DFT results

- As6Nb5Ta (space group P-6m2, #187): PET-OMAD-S (machine-learned potential) elastic stiffness coefficient c44 153.4 GPa, ν_VRH 0.260, polycrystalline P-wave velocity 5.553 km s⁻¹, transverse acoustic velocity vT in polycrystalline form 3.161 km s⁻¹, θD^el 405.9 K
- 3R-WS2 (space group R3m): SevenNet-l3i5+D3(BJ) (machine-learned potential) elastic stiffness coefficient c44 15.30 GPa, ν_VRH 0.281
- MoSiSn (space group P3212, #153): MACE-MPA-0 (machine-learned potential) elastic stiffness coefficient c44 70.19 GPa
- Ba2O6PbTi (space group P4/mmm, #123): SevenNet-0 (machine-learned potential) elastic stiffness coefficient c44 73.05 GPa
- As2LuRh2 (space group P4/nmm, #129): MACE-MPA-0 (machine-learned potential) (remark: doubtful: it relaxed to a cell whose proportions differ from the given one's by over 8%) elastic stiffness coefficient c44 16.33 GPa, ν_VRH 0.443, polycrystalline P-wave velocity 3.787 km s⁻¹, transverse acoustic velocity vT in polycrystalline form 1.214 km s⁻¹, θD^el 157.4 K
- Cd2CuMgO4 (space group P3m1, #156): MACE-MPA-0 (machine-learned potential) elastic stiffness coefficient c44 13.35 GPa
- alpha-OSn (space group P4/nmm, #129), Cmce symmetry prior to optimization: r2SCAN+D3(BJ)-ATM elastic stiffness coefficient c44 29.91 GPa, relative energy vs. the P4/nmm polymorph 0.00 meV per atom
- Ga2InSb3 (space group P3m1, #156): PET-OMAD-S+D3(BJ) (machine-learned potential) elastic stiffness coefficient c44 19.94 GPa, ν_VRH 0.301, HV (empirical estimate) 3.461 GPa, polycrystalline P-wave velocity 3.715 km s⁻¹, transverse acoustic velocity vT in polycrystalline form 1.983 km s⁻¹, θD^el 213.7 K
- CCr4NSn2 (space group P-3m1, #164): PET-OMat-S (machine-learned potential) elastic stiffness coefficient c44 45.51 GPa
- CdSe2Te5Zn6 (space group R3m, #160): MACE-MPA-0 (machine-learned potential) elastic stiffness coefficient c44 16.34 GPa, ν_VRH 0.313, polycrystalline P-wave velocity 3.641 km s⁻¹, transverse acoustic velocity vT in polycrystalline form 1.899 km s⁻¹, θD^el 206.0 K
- Ge3Pb (space group P63mc, #186): PET-OMat-S (machine-learned potential) elastic stiffness coefficient c44 22.29 GPa, ν_VRH 0.272, polycrystalline P-wave velocity 3.496 km s⁻¹, transverse acoustic velocity vT in polycrystalline form 1.958 km s⁻¹, θD^el 212.0 K
- cubic I3PbRb: RPBE elastic stiffness coefficient c44 3.19 GPa, ν_VRH 0.304, polycrystalline P-wave velocity 2.257 km s⁻¹, transverse acoustic velocity vT in polycrystalline form 1.198 km s⁻¹, θD^el 104.4 K
- Mn3Ni3Ge2 (space group R-3m): SevenNet-l3i5 (machine-learned potential) elastic stiffness coefficient c44 45.42 GPa, ν_VRH 0.392, polycrystalline P-wave velocity 4.816 km s⁻¹, transverse acoustic velocity vT in polycrystalline form 2.028 km s⁻¹, θD^el 302.7 K
- Cu6Pt (space group R-3m, #166): PET-OMat-S (machine-learned potential) elastic stiffness coefficient c44 46.96 GPa, ν_VRH 0.335, polycrystalline P-wave velocity 4.602 km s⁻¹, transverse acoustic velocity vT in polycrystalline form 2.292 km s⁻¹, θD^el 329.3 K
- AsBrCd2 (space group P3m1, #156): PET-OMat-S (machine-learned potential) elastic stiffness coefficient c44 5.15 GPa, ν_VRH 0.314, polycrystalline P-wave velocity 2.631 km s⁻¹, transverse acoustic velocity vT in polycrystalline form 1.370 km s⁻¹, θD^el 142.0 K
- BP (space group R-3m): GFN1-xTB (tight binding) elastic stiffness coefficient c44 114.3 GPa
- Sr3Ta2SnO9 (space group P4/mmm): MACE-MPA-0 (machine-learned potential) elastic stiffness coefficient c44 55.49 GPa, ν_VRH 0.279, polycrystalline P-wave velocity 5.739 km s⁻¹, transverse acoustic velocity vT in polycrystalline form 3.180 km s⁻¹, θD^el 441.2 K
- CuPt-ordered InGaAs2 (space group R3m): SevenNet-0+D3(BJ) (machine-learned potential) elastic stiffness coefficient c44 15.29 GPa
- HfMnNi2O6 (space group R3, #146): PET-OMat-S (machine-learned potential) (remark: not the ground state) elastic stiffness coefficient c44 80.46 GPa, ν_VRH 0.292, polycrystalline P-wave velocity 6.230 km s⁻¹, transverse acoustic velocity vT in polycrystalline form 3.377 km s⁻¹, θD^el 509.8 K
- HfSSi (space group P4/nmm, #129): DFT-r2SCAN elastic stiffness coefficient c44 98.20 GPa, ν_VRH 0.216, polycrystalline P-wave velocity 5.848 km s⁻¹, transverse acoustic velocity vT in polycrystalline form 3.518 km s⁻¹, θD^el 453.9 K
- B2 GaNi (space group Pm-3m, #221): revTPSS elastic stiffness coefficient c44 106.2 GPa, ν_VRH 0.367
- Ga2LaO6Y (space group P4/mmm, #123): MACE-MPA-0 (machine-learned potential) elastic stiffness coefficient c44 93.61 GPa, ν_VRH 0.285, polycrystalline P-wave velocity 6.877 km s⁻¹, transverse acoustic velocity vT in polycrystalline form 3.768 km s⁻¹, θD^el 551.6 K
- AsClInLi (space group R3m, #160): MACE-MPA-0 (machine-learned potential) elastic stiffness coefficient c44 10.80 GPa
- CoMnO6Sr2 (space group P4/mmm, #123): MACE-MPA-0 (machine-learned potential) elastic stiffness coefficient c44 74.59 GPa